First-principles data

1. ZrHfS4 (C2/m), nanosheet, 1-layer-thick film: HSE06 calculated direct band gap 1.940 eV